HfSnZn2O6 [R3, #146] was studied in LDA (remark: doubtful), where its mh* (harmonic average over directions) equals 4.666 m0.
Within optB88-vdW, MoW2S4Te2 [Cm, #8] is found to have a mh* (harmonic average over directions) of 0.871 m0.
NaSeO4 [P-1, #2] was studied in r2SCAN (remark: doubtful), where its mh* (harmonic average over directions) equals 7.496 m0.
Within TASK, HfGeN2O [Cc, #9] (remark: doubtful) is found to have a mh* (harmonic average over directions) of 3.011 m0.
HfSeI2 [R3m, #160] was studied in LDA (remark: doubtful: it relaxed to a cell whose proportions differ from the given one's by over 8%), where its mh* (harmonic average over directions) equals 1.035 m0.
Ge2SnCl7F [Cm, #8] was studied in rev-vdW-DF2 (remark: doubtful), where its mh* (harmonic average over directions) equals 1.155 m0.
Within GLLB-SC, Zn2PN3 [Cmc2_1, #36] (uniaxial strain ∥ [100]: +2.4%, transverse dimensions constant) (remark: doubtful) is found to have a mh* (harmonic average over directions) of 0.931 m0.
ZnMg5Se3Te3 [P3m1, #156] ((11-20) plane strained biaxially by -1.5%) was studied in r2SCAN, where its mh* (harmonic average over directions) equals 0.400 m0, its E_strain equals 2.811 meV per atom and its average of the two in-plane principal stresses (tension taken as positive) equals -1.018 GPa.
Within PBEsol+D3, C2H8FN4O4P [Cc, #9] (remark: doubtful) is found to have a mh* (harmonic average over directions) of 9.033 m0.
As4N6O [Pnnm, #58] was studied in HSE06 (remark: doubtful), where its mh* (harmonic average over directions) equals 2.288 m0.
Within rev-vdW-DF2, Sn4HfSe10 [P-3m1, #164] ((0001) plane strained biaxially by +1%) is found to have a mh* (harmonic average over directions) of 0.518 m0, an E_strain of 1.787 meV per atom and an average of the two in-plane principal stresses (tension taken as positive) of 1.103 GPa.
Within r2SCAN, HgCd2S2Te [I-4m2, #119] is found to have a mh* (harmonic average over directions) of 0.185 m0.